First-principles data

[DFT-PBEsol] Ni2Al2Ge (P-3m1): resistivity at 300 K of a square wire 8 nm wide = 17.4 μΩ cm
[DFT-PBEsol] SnNbS2 (P-6m2): resistivity at 300 K of a square wire 8 nm wide = 29.6 μΩ cm
[DFT-PBEsol] BaGa4 (I4/mmm): resistivity at 300 K of a square wire 8 nm wide = 37.2 μΩ cm
[DFT-PBEsol] Pd2CuIn (I4/mmm): resistivity at 300 K of a square wire 8 nm wide = 12.5 μΩ cm
[DFT-PBEsol] Zr3B2N2 (R-3m): resistivity at 300 K of a square wire 8 nm wide = 26.0 μΩ cm
[DFT-PBEsol] Nb4C3 (Pm-3m): resistivity at 300 K of a square wire 8 nm wide = 83.0 μΩ cm
[DFT-PBEsol] Li4PdH4 (I4/mmm): resistivity at 300 K of a square wire 8 nm wide = 38.6 μΩ cm
[DFT-PBEsol] Rh2ZnIn (Fm-3m): resistivity at 300 K of a square wire 8 nm wide = 21.7 μΩ cm
[DFT-PBEsol] YRS (YbRh2Si2) (I4/mmm): resistivity at 300 K of a square wire 8 nm wide = 16.3 μΩ cm
[DFT-PBEsol] anti-rutile dititanium nitride: resistivity at 300 K of a square wire 8 nm wide = 17.9 μΩ cm
[DFT-PBEsol] La2CF (P-3m1): resistivity at 300 K of a square wire 8 nm wide = 128.9 μΩ cm
[DFT-PBEsol] MgIr2Ga (Fm-3m): resistivity at 300 K of a square wire 8 nm wide = 12.4 μΩ cm
[DFT-PBEsol] NaSr2N (P-3m1): resistivity at 300 K of a square wire 8 nm wide = 24.7 μΩ cm
[DFT-PBEsol] Ca2Pd2Cd (Immm): resistivity at 300 K of a square wire 8 nm wide = 14.4 μΩ cm
[DFT-PBEsol] HfCu2Si2 (I4/mmm): resistivity at 300 K of a square wire 8 nm wide = 50.6 μΩ cm
[DFT-PBEsol] ThCr2Si2-type SrCo2Si2: resistivity at 300 K of a square wire 8 nm wide = 26.4 μΩ cm
[DFT-PBEsol] NbGa2Al (I-4m2): resistivity at 300 K of a square wire 8 nm wide = 64.7 μΩ cm
[DFT-PBEsol] YMgCd2 (Fm-3m): resistivity at 300 K of a square wire 8 nm wide = 23.7 μΩ cm
[DFT-PBEsol] ThSbTe (P4/nmm): resistivity at 300 K of a square wire 8 nm wide = 33.4 μΩ cm
[DFT-PBEsol] cubic lutetium dihydride: resistivity at 300 K of a square wire 8 nm wide = 21.3 μΩ cm
[DFT-PBEsol] ScSn (I4_1/amd): resistivity at 300 K of a square wire 8 nm wide = 54.3 μΩ cm
[DFT-PBEsol] marcasite-type copper diselenide: resistivity at 300 K of a square wire 8 nm wide = 35.3 μΩ cm, product of density and phonon-limited resistivity at 300 K = 162.8 μΩ cm g/cm³
[DFT-PBEsol] KZn4SnAs2 (R-3m): resistivity at 300 K of a square wire 8 nm wide = 44.5 μΩ cm
[DFT-PBEsol] PdIn (Pm-3m): resistivity at 300 K of a square wire 8 nm wide = 23.9 μΩ cm
[DFT-PBEsol] L12 YAl3 (Pm-3m): resistivity at 300 K of a square wire 8 nm wide = 29.0 μΩ cm
[DFT-PBEsol] Zr2TiIn (P4/mmm): resistivity at 300 K of a square wire 8 nm wide = 52.0 μΩ cm
[DFT-PBEsol] palladium monotelluride (PdTe) (R3m): resistivity at 300 K of a square wire 8 nm wide = 26.0 μΩ cm
[DFT-PBEsol] MgPt2Zn (I4/mmm): resistivity at 300 K of a square wire 8 nm wide = 10.8 μΩ cm
[DFT-PBEsol] thorium monotelluride (ThTe) (P-6m2): resistivity at 300 K of a square wire 8 nm wide = 52.2 μΩ cm
[DFT-PBEsol] LiPd (R-3m): resistivity at 300 K of a square wire 8 nm wide = 7.8 μΩ cm
[DFT-PBEsol] BaPtSn3 (I4mm): resistivity at 300 K of a square wire 8 nm wide = 40.4 μΩ cm
[DFT-PBEsol] LiIrPtIn4 (P4/mmm): resistivity at 300 K of a square wire 8 nm wide = 20.3 μΩ cm